First-principles data

| Formula | Symmetry | Case | Method | Remark | Result |
|---|---|---|---|---|---|
| gas-phase oxidative addition CoCp(CO) + GeH4 → CoH(GeH3)Cp(CO) | - | - | ωB97X-D3(BJ) | - | q(Co) (Hirshfeld, reactant 1) 0.15 e; length of the germanium–hydrogen bond that reacts in the second reactant 1.53 angstrom; Mayer bond order of the second reactant's reacting germanium–hydrogen bond 0.96; Hirshfeld charge of the germanium atom in the second reactant 0.24 e |
| zircon-type hafnium(IV) silicate | - | La–Si defect pair (La_Hf–Si_Hf), charge -2, spin 1/2, about C1 symmetry, nucleus: O with 2 Si at 1.64 to 1.77 Å and 1 La at 2.41 Å, 1.77 Å from the atom with the most spin | r²SCAN on HSE06 geometries | - | nuclear quadrupole coupling constant of ¹⁷O -4.90 MHz; N↑ − N↓ in the atom's Voronoi cell 0.053 electrons |
| Mn_6 cluster adsorbed on a freestanding MoS₂ monolayer with a top-side S vacancy concentration of 1/16 | - | lowest-energy structure found, unreacted with the surface | rev-vdW-DF2 | the same calculation in r2SCAN+rVV10 missed its lab check | E_b = (E_slab + n E_atom − E_cluster/slab)/n 2.50 eV |
| exchange reaction MoH₃Cl₂(g) + BH₃(g) → MoH₄Cl(g) + BH₂Cl(g) | - | - | collision-limit rate theory on ωB97M-V//ωB97X-D3(BJ) | not checked against measurements; no saddle was found, and the real rate may be far lower; the pair may lose H2 instead | log₁₀ of an upper limit to the reaction efficiency per collision at 100 °C in the high-pressure limit -6.8; log₁₀ of an upper limit to the reaction efficiency per collision at 200 °C in the high-pressure limit -5.2; log₁₀ of an upper limit to the reaction efficiency per collision at 300 °C in the high-pressure limit -4.2; log₁₀ of an upper limit to the reaction efficiency per collision at 400 °C in the high-pressure limit -3.5 |
| interstitial O near the interface of HfO2 on Si(001) | - | 0.9 Å into the Si from interface 2, the lower (001) face of Si against HfO2, bonded to 2 Si at charge 0, bonded to 2 Si at charge -2 | HISS | one site in one model; one charge is only metastable; its rebonding leaves an atom further out short of a bond; the same calculation in HSE06 missed its lab check | ε(0/-1) − E_VBM, Si 4.10 eV |
| In-Zn-O in the amorphous phase (In:Zn at. ratio 1:3) | - | O atom (bonded to 1 In and 3 Zn; 2.66 Å from the defect) at an O vacancy with one H 3.9 Å away (charge -1; as H on metal; the missing O was bonded to 1 In and 3 Zn; the metals nearest to the vacant site are Zn at 1.5 Å, Zn at 1.7 Å, Zn at 1.8 Å, Zn at 2.6 Å and Zn at 2.9 Å) | HSE06 on r²SCAN geometries | such values missed their lab check; a learned potential made the glass; metals trap two of the electrons, and in HSE06 such forms are almost never as stable as charge +1 | nuclear quadrupole coupling constant C_Q of ¹⁷O -2.63 MHz |
| In-Ga-O in the amorphous phase (In:Ga at. ratio 1:5) | - | O atom (bonded to 1 In and 2 Ga; 2.64 Å from the defect) at an O vacancy with one H 2.8 Å away (charge -1; as H on metal; the missing O was bonded to 3 Ga; the metals nearest to the vacant site are Ga at 1.5 Å, Ga at 1.7 Å, Ga at 2.2 Å, Ga at 3.2 Å and Ga at 3.3 Å) | r²SCAN | such values missed their lab check; a learned potential made the glass; metals trap two of the electrons, and in HSE06 such forms are almost never as stable as charge +1 | nuclear quadrupole coupling constant C_Q of ¹⁷O 4.70 MHz; electric-field-gradient (EFG) asymmetry η 0.85 |
| tetragonal SrTiO3 | I4/mcm | Pt on Ti's site, net spin 0 μB at charge 0 and 1 μB at charge -1 | HISS | depends on the cell's size; may include a distortion of the host itself; from an extrapolated curve; such values missed their lab check | Franck–Condon relaxation energy in charge state -1 after a vertical transition from charge state 0 1.49 eV; S_HR in charge state -1, from the geometry of charge state 0 42 |
| wurtzite AlN | P63mc | vacancy of Al next to a vacancy of N, net spin 0 μB at charge 0 and 1 μB at charge -1 | r²SCAN | this method missed its lab check | E(−1/0) - E_VBM 1.72 eV; E_CBM - E(−1/0) 3.19 eV |
| clean GaN(10-10) | - | reaction AlCl3(g) → AlCl2* + Cl* (dissociative adsorption; AlCl2 goes to the N atom and Cl to the Ga atom) at two top atoms that face each other across a trough (bare Ga and bare N), 1.32 nm² cell | rev-vdW-DF2//r²SCAN+rVV10 | not checked against measurements | adsorption energy of the reactant before it reacts (negative values mean binding) -3.05 eV; product energy referenced to the separated reactants -2.95 eV |
| initially bare amorphous InGaZnO4, after adsorbing 6.0 HBr per nm² | - | 1.16 nm² cell | rev-vdW-DF2//r²SCAN+rVV10 | a rebuilt layer, which a real surface needn't reach; one patch of a glass that a learned potential made | shift of the vacuum level from the unmodified surface, relative to the potential deep in the slab 0.15 eV |
| GeS₂ with an amorphous structure | - | reaction S-S + HCl → S-Cl + H-S of one molecule with one S-S bond, at one 2.06 Å bond picked for a low product, with the attacked S bonded to 1 S and 1 Ge, and the leaving S to 1 S and 1 Ge at an angle of 114° to the bond, at the transition state | r²SCAN+rVV10 | a learned potential made the glass | imaginary-mode wavenumber with the rest of the host held rigid 25 cm⁻¹; S···S separation between the attacked centre and the departing atom 2.05 angstrom; S(attacked)–Cl(molecule) distance 2.69 angstrom; distance between the Cl of the molecule and the transferred H 2.85 angstrom; interatomic distance between the departing S and the migrating H 1.38 angstrom |
| Si in place of Ni at the Pnma-NiSi(010)/TaN(0001) coincidence interface, the latter Ta-terminated and WC-type | - | interface area per antisite atom 1.42 nm², commensurate at 5:19 surface cells, 7.4° twist, TaN strains 3.5% / -3% | r²SCAN | this method missed its lab check; an idealized interface, with no sites tried inside the TaN; the host has moments that may be an artifact; the conductor would break within itself first | Rice–Wang ΔW per antisite atom segregated to the TaN fracture surface (negative if embrittling) -0.22 eV; antisite-induced change in the work of separation per area, TaN fracture surface -0.02 J/m^2 |
| an extra Ni atom in densified amorphous SiO2 | - | charge +2, Fermi level at mid-gap, mean over cells' lowest sites | r²SCAN+rVV10 on r²SCAN geometries | not checked against measurements; the glass is a bond-switching model | formation energy in the Ni-rich limit (bulk Ni reference) 3.46 eV; E_sol vs. isolated Ni atom -1.38 eV |
| 4-atom Al cluster on TiN(111) terminated by a complete F layer at the positions of the next N layer | - | lowest-energy structure found, unreacted with the surface | PBEsol | the same calculation in r2SCAN+rVV10 missed its lab check; the intact adatom is only metastable; rests on an intact structure that is metastable against reacting with the surface; an idealized termination | −E_form per atom of the adsorbed cluster, relative to isolated adatoms (positive = stable) 0.57 eV; energy cost of splitting off one atom as an isolated adatom 1.19 eV |
| In-Zn-O in the amorphous phase (In:Zn at. ratio 2:1) | - | O atom (bonded to 1 In and 3 Zn; 3.26 Å from the defect) at an O vacancy with one H 3.7 Å away (charge -1; as H on metal; the missing O was bonded to 1 In and 2 Zn; the metals nearest to the vacant site are Zn at 1.7 Å, In at 1.8 Å, Zn at 1.8 Å, Zn at 3.0 Å and In at 3.4 Å) | HSE06 on r²SCAN geometries | such values missed their lab check; a learned potential made the glass; it may ionize in a larger cell; metals trap two of the electrons, and in HSE06 such forms are almost never as stable as charge +1 | nuclear quadrupole coupling constant C_Q of ¹⁷O -2.95 MHz |
| diamond cubic Si | Fd-3m | Sb on Si's site next to Sb on Si's site, net spin 0 μB at charge +2 and 1 μB at charge +1 | DD-r²SCAN | the pair isn't bound at some charges; depends on the cell's size; such values missed their lab check | free-to-bound emission linewidth at 0 K (electron capture in charge state +2) 0.04 eV; spectral width of the emission at T = 0 K (h⁺ capture, initial q = +1) 0.05 eV |
| pristine Co(0001) | - | C atom (bonded to 3 H and C; 3.4 Å above the adsorbate-free surface's top heavy atom) of intact adsorbed AlEt3, adsorbed at a surface density of 1.19 × 10¹⁴ per cm² | r²SCAN+rVV10 | partly dissociated, with a bond stretched by over 18%; at best metastable, as a reacted form is lower | minimum bond distance r_min(C–H) 1.09 angstrom; longest C-H bond distance 1.10 angstrom; d(C–C) 1.53 angstrom |
| thin-film GaN(0001) capacitor (wurtzite phase, SrO-terminated SrNbO₃(001) electrodes, short-circuited) | - | 8 cation monolayers, cubic SrNbO₃ perovskite epitaxially strained to the film, atomically sharp interfaces, single domain | RPBE on r²SCAN+rVV10 geometries | the same calculation in HSE06 missed its lab check; an electrode reconstructed; carriers spilled into the film in r2SCAN+rVV10, so barriers and fields reflect a pinned band edge, not the interface; in GaN, electron barriers came out too high and hole barriers too low | electron barrier height for polarization directed away from the interface 1.96 eV; electron barrier Φ_e at the interface with positive bound polarization charge -0.65 eV; hole SBH at the interface on the tail side of the polarization vector 0.04 eV; hole barrier height for polarization directed toward the interface 2.66 eV |
| hydroxylated m-ZrO₂(1̄11) with 4.5 bridging OH per nm² | - | reaction O-H* + Zr(MeCp)2Me(OMe) → O-Zr(MeCp)2Me* + MeOH (first ligand exchange), A_cell = 1.33 nm² | RPBE//r²SCAN+rVV10 | r2SCAN+rVV10 missed its lab check on barriers; a higher saddle may lie on the way | energy barrier relative to the adsorbed reactants 0.46 eV; ΔE_TS (vs. separated reactants) 1.48 eV; E_a,rev (from adsorbed products) 0.20 eV; effective activation barrier E_eff (maximum height of any state above any preceding state, desorption included) 1.48 eV |
| a-In–Ga–Zn–O with cation ratio In:Ga:Zn = 2:1:3 | - | Ga atom (bonded to 4 O; 3.58 Å from the defect) at an O vacancy holding two H (charge 0; as two H on metals; the missing O was bonded to 1 Ga and 3 Zn; nearest metals Zn at 1.9 Å, Zn at 2.0 Å, Zn at 2.5 Å, Ga at 3.2 Å and Zn at 3.3 Å) | LAK on r²SCAN geometries | such values missed their lab check; a learned potential made the glass | ⁷¹Ga quadrupole coupling C_Q (eQV_zz/h) 14.3 MHz |
| a Ga dangling bond (backed by two As and one O) near the interface of Al2O3 on cation-terminated In0.5Ga0.5As(001) | - | 0.5 Å into the In0.5Ga0.5As from interface 1, the upper cation-terminated (001) face of In0.5Ga0.5As against Al2O3, total charge 0, reaction: among the atoms of Ga• + HCl, a step that breaks As-In, In-O, O-Al and Cl-H and forms In-O, In-Cl, Ga-H and Al-O | r²SCAN+rVV10 | one path at one site in one model; a more direct path may be much lower; an end point may not be fully relaxed; not checked against measurements | saddle-point energy relative to the neutral dangling bond and HCl at infinite separation -0.27 eV |
| solid Ba(C5Me5)2(thf)2 | - | molecular solid, C2/c, 4 f.u. per primitive cell | PBE0-D4//rev-vdW-DF2 | the same calculation in rev-vdW-DF2 missed its lab check on differences between like compounds; melting and decomposition are ignored; this method overstates metal-organics' vapor pressures, on average over tenfold | log10 VP (Pa, 25 °C) -6.9; log10 VP (Pa, 200 °C) 3.1; log10 VP (Pa, 250 °C) 4.7; log10 VP (Pa, 300 °C) 6.0; T_sub(P_vap = 1 Torr) 447 K |
| 2H-MoTe₂ (P63/mmc) substitutionally doped with technetium to 5.4×10²⁰ cm⁻³ (4.17% of the molybdenum sites) | - | layered bulk, q = 0 dopants in a periodic supercell, cell fixed at the host r2SCAN+rVV10 lattice, dopant site mm2, spin-orbit coupling not included | r²SCAN on r²SCAN+rVV10 geometries | not checked against measurements; another form is close in energy, and other methods may prefer it | doping-induced shift of the lowest sublevel of the split conduction band edge (majority spin) -0.046 eV; spectral weight carried by the lowest component of the split majority-spin conduction band edge 77 %; dopant-induced energy shift of the second-lowest level arising from conduction-band-edge splitting in the majority-spin channel 0.160 eV; spectral weight of the second-lowest component of the split conduction band edge, spin majority 8 % |
| elementary reaction TiF₄(ads) + SiI₃(ads) → TiF₃(ads) + SiFI₃(ads) on the Si/Ti-terminated (131) surface of C54-TiSi₂ in the a < b < c setting | - | - | rev-vdW-DF2 | this method puts whole depositions too far uphill; an adsorbate has partly split; close to its periodic image, so may depend on the cell's size | reaction energy relative to isolated adsorbed species, without coadsorbate interactions 0.20 eV |
| La,H-codoped polar orthorhombic Hf₀.₅Zr₀.₅O₂ (Pca2₁) with La on 3.12% of cation sites and H on 1.56% of anion sites | - | zero stress, one Zr₁₆Hf₁₅LaO₆₃H SQS supercell, coherent switching path through the t-phase | LDA | the same calculation in r2SCAN+rVV10 missed its lab check; real films switch at far lower fields | intrinsic E_c from the steepest slope of the path (forward) 12.7 MV/cm; theoretical intrinsic coercivity from the steepest slope of the polarization-reversal path, backward 12.3 MV/cm |
| theta-aluminium oxide | C2/m, #12 | Ga–vacancy defect pair (Ga_Al–Vac_O), most stable geometry for each charge state | DD-r²SCAN | not checked against measurements | lowest principal value of the force dipole tensor at defect charge q = -2, Fermi level at the top of the valence band (positive when it dilates the crystal) 9.9 eV; elastic dipole tensor, middle principal component, q = -2, E_F at VBM, positive if the defect expands the lattice 10.2 eV; highest elastic dipole principal value for the defect with charge -2, Fermi level at the top of the valence band (expansion positive) 18.4 eV |
| LaF3(0001) | - | ligand transfer F* + BBr3 → Br* + BFBr2, which hands Br to a top La atom (originally bonded to 9 F), 1.33 nm² cell | ωB97M-V//r²SCAN+rVV10 | r2SCAN+rVV10 missed its lab check on barriers; a lower path may exist; a more strongly bound state lies off this path | max_(i<j) (E_j − E_i) along the reaction path, including desorption 1.31 eV |
| Y atom inserted into amorphous W₄N | - | seeded in the largest open-volume sites and relaxed, site-averaged | PBEsol on r²SCAN geometries | not checked against measurements; a learned potential made the glass | formation energy in the Y-rich limit (bulk Y reference) 0.51 eV |
| gaseous ScH(NEtMe) | - | name: (ethylmethylamido)hydridoscandium | ωB97M-V//ωB97X-D3(BJ) | not checked against measurements | electron affinity (adiabatic, anion rearranged) 0.56 eV |
| Ru-site Mn in the Σ5 (210)/[001] symmetric tilt GB of RuAl with the CsCl structure | - | 2.51 solutes per nm² of boundary | PBEsol + Landauer transport | the same calculation in r2SCAN missed its lab check on pure metals' clean boundaries; what a magnetic solute adds depends strongly on the functional; may not be converged | Δγ_GB (specific resistance change from the clean GB) 0.33 fΩ m²; Sharvin-corrected specific resistance 2.03 fΩ m²; average reflection probability R 73.1 %; area-normalised Landauer conductance, G/A 0.3607 ×10¹⁵ S/m² |
| bare, unpassivated (111) Cu₂O | - | Al atom (in C4H10AlO; bonded to O and C, and to 2 O of the surface) of reacted AlMe2(OiPr) (split into C4H10AlO (on Cu and O) and CH3 (on O)), adsorbed at a surface density of 0.81 × 10¹⁴ per cm² | HSE06 ΔSCF on r²SCAN+rVV10 geometries | not checked against measurements; another termination may be more stable; the surface is metastable, as it has a lower form; includes a rearrangement of the slab; other products may be lower | Al 2p3/2 XPS chemical shift with respect to Al bound to O and 2 C in gas-phase dimethylaluminium isopropoxide -1.01 eV |